We ran r2SCAN on the neutral point defect Vac<sub>Ti</sub> in TiWAl<sub>4</sub> (Amm2, #38) (36-atom cell) and found that its DOS within ~0.4 eV of E<sub>F</sub> is 0.515 states/eV per atom.
When the point defect Te<sub>Sb</sub> (next to 4 In) in ordered In<sub>0.5</sub>Ga<sub>0.5</sub>Sb (R3m, #160) (6.25% Te) is calculated with PBE, the DOS within ~0.4 eV of E<sub>F</sub> is 0.111 states/eV per atom.
We ran PBE+D3(BJ) on the point defect Al<sub>Mo</sub> (site 1 of 3) in NbMo<sub>3</sub>S<sub>8</sub> (Pmm2, #25) (1 in 6) (remark: doubtful) and found that its DOS within ~0.4 eV of E<sub>F</sub> is 0.470 states/eV per atom.
When Ti substituting for Nb in Hf2Ta3NbN6 (P-6m2) (1 in 4) is calculated with PBEsol, the DOS within ~0.4 eV of E<sub>F</sub> is 0.274 states/eV per atom.
We ran r2SCAN on the neutral point defect Vac<sub>Si</sub> (next to 3 Ge, 5 Mo and 2 Si) in Mo<sub>3</sub>GeSi<sub>5</sub> (Fmm2, #42) (27-atom cell) and found that its DOS within ~0.4 eV of E<sub>F</sub> is 0.383 states/eV per atom.
We ran PBEsol on the neutral point defect Li<sub>i</sub> in NaMnP (P4/nmm, #129) (24-atom cell) and found that its DOS within ~0.4 eV of E<sub>F</sub> is 0.577 states/eV per atom, its spin polarization ratio near the Fermi energy is -22.24 %, its total spin magnetic moment of the cell is 10.03 Bohr magnetons and its highest spin moment of any atom is 1.374 Bohr magnetons.
We ran PBEsol on Au substituting for Pd (4-fold site) in Pd2Si (Pnma) (1 in 16) and found that its DOS within ~0.4 eV of E<sub>F</sub> is 0.172 states/eV per atom.
When a neutral H interstitial in Hf4CN3 (Pm-3m) (32-atom cell) is calculated with revTPSS, the DOS within ~0.4 eV of E<sub>F</sub> is 0.262 states/eV per atom.
We ran PBEsol on Ga substituting for Ge (next to 1 Ge and 3 Si) in SnGe2Si5 (P3m1) (1 in 8) and found that its DOS within ~0.4 eV of E<sub>F</sub> is 0.099 states/eV per atom.
When the point defect Cd<sub>Ag</sub> (site 2 of 2) in orthorhombic Ag<sub>3</sub>Sn (1 in 24) is calculated with PBE, the DOS within ~0.4 eV of E<sub>F</sub> is 0.288 states/eV per atom.
When the neutral point defect Vac<sub>Li</sub> (next to 4 Ag and 4 Li) in Li<sub>2</sub>AgSn (F-43m, #216) (32-atom cell) is calculated with PBE, the DOS within ~0.4 eV of E<sub>F</sub> is 0.294 states/eV per atom.
When the neutral point defect H<sub>i</sub> in MoN (P6<sub>3</sub>/mmc, #194) (32-atom cell) is calculated with PBEsol, the DOS within ~0.4 eV of E<sub>F</sub> is 0.390 states/eV per atom.
When the neutral point defect Vac<sub>N</sub> in TiN (I4/mmm, #139) (under +0.75% of biaxial strain in the (001) plane, 54-atom cell) is calculated with PBEsol, the DOS within ~0.4 eV of E<sub>F</sub> is 0.425 states/eV per atom.
We ran TPSS on Ag substituting for Cu in Al2Cu (P-3m1) (1 in 9) (remark: doubtful) and found that its DOS within ~0.4 eV of E<sub>F</sub> is 0.259 states/eV per atom.
When a neutral N-on-C antisite in tetragonal Nb₃MoCN₂ (I4mm) (35-atom cell) is calculated with LAK, the DOS within ~0.4 eV of E<sub>F</sub> is 0.418 states/eV per atom.
When Bi8TeSe3 (P3m1) is calculated with LDA, the DOS within ~0.4 eV of E<sub>F</sub> is 0.445 states/eV per atom.
We ran WC on InLiO (Cmmm, #65) (under -0.8% of biaxial strain in the (110) plane (on the ordered crystal's own axes)) and found that its DOS within ~0.4 eV of E<sub>F</sub> is 0.149 states/eV per atom.
We ran PBEsol on the neutral point defect Pt<sub>Si</sub> (5-fold site) in YPt<sub>2</sub>Si<sub>2</sub> (P4/nmm, #129) (30-atom cell) (remark: doubtful: the average over energy may be far from the value at the Fermi level itself, and can even change the other way) and found that its DOS within ~0.4 eV of E<sub>F</sub> is 0.440 states/eV per atom.
When MnFe2Co4Ni5 (Pmmm) is calculated with r2SCAN, the DOS within ~0.4 eV of E<sub>F</sub> is 0.677 states/eV per atom, the spin polarization ratio near the Fermi energy is -52.63 % and the highest spin moment of any atom is 3.203 Bohr magnetons.
When the neutral point defect H<sub>i</sub> in WGe<sub>2</sub> (I4/mmm, #139) (48-atom cell) is calculated with r2SCAN, the DOS within ~0.4 eV of E<sub>F</sub> is 0.218 states/eV per atom.
We ran WC on Hf<sub>2</sub>TiNb<sub>3</sub>N<sub>6</sub> (P3m1, #156) and found that its DOS within ~0.4 eV of E<sub>F</sub> is 0.325 states/eV per atom.
When a neutral Si vacancy (next to 1 Mo, 1 Nb, 9 Si and 3 Ta) in monoclinic TaNbMoSi₆ (P2) (36-atom cell) is calculated with PBE, the DOS within ~0.4 eV of E<sub>F</sub> is 0.345 states/eV per atom.
When the point defect As<sub>S</sub> (next to 3 Zr) in ZrMoS<sub>4</sub> (P-6m2, #187) (6.25% As) is calculated with PBE+D3(BJ), the DOS within ~0.4 eV of E<sub>F</sub> is 0.302 states/eV per atom.
We ran PBEsol on N substituting for O (site 2 of 3) in Ru3PtO8 (Cmmm) (12.5% N) (remark: doubtful: the average over energy may be far from the value at the Fermi level itself, and can even change the other way) and found that its DOS within ~0.4 eV of E<sub>F</sub> is 0.531 states/eV per atom.
When the point defect Pd<sub>Pt</sub> in LiMg<sub>2</sub>Pt (R-3m, #166) (under +2% of biaxial strain in the (111) plane, 25% Pd) is calculated with PBEsol, the DOS within ~0.4 eV of E<sub>F</sub> is 0.369 states/eV per atom.
We ran PBE on NaHg (Cmcm) and found that its DOS within ~0.4 eV of E<sub>F</sub> is 0.402 states/eV per atom.
We ran rSCAN on MnAsO<sub>3</sub> (R3m, #160) and found that its DOS within ~0.4 eV of E<sub>F</sub> is 0.137 states/eV per atom, its spin polarization ratio near the Fermi energy is 100 % and its highest spin moment of any atom is 3.803 Bohr magnetons.
We ran PBEsol on Nb<sub>6</sub>AlSiC<sub>4</sub> (P-6m2, #187) and found that its DOS within ~0.4 eV of E<sub>F</sub> is 0.371 states/eV per atom.
When Mo<sub>3</sub>NiB<sub>3</sub> (Cmcm, #63) is calculated with AM05, the DOS within ~0.4 eV of E<sub>F</sub> is 0.385 states/eV per atom.
We ran PBE on TaC (I4/mmm) (under -1.6% of biaxial strain in the (001) plane) and found that its DOS within ~0.4 eV of E<sub>F</sub> is 0.307 states/eV per atom.
We ran SCAN on the point defect In<sub>Si</sub> in ordered Pt<sub>2</sub>Ge<sub>0.5</sub>Si<sub>0.5</sub> (C2/m, #12) (1 in 4) and found that its DOS within ~0.4 eV of E<sub>F</sub> is 0.289 states/eV per atom.
We ran optB88-vdW on the neutral point defect Vac<sub>Si</sub> (site 3 of 3) in TaSi<sub>3</sub>C<sub>4</sub> (Cm, #8) (24-atom cell) (remark: doubtful: a label or description may not fit the structure that was computed) and found that its DOS within ~0.4 eV of E<sub>F</sub> is 0.268 states/eV per atom.